Simulation summary

[vdW-DF3-opt2] ordered In0.125Ga0.625Al0.25Sb (space group No. 1): theoretical highest occupied to lowest unoccupied eigenvalue gap = 0.021 eV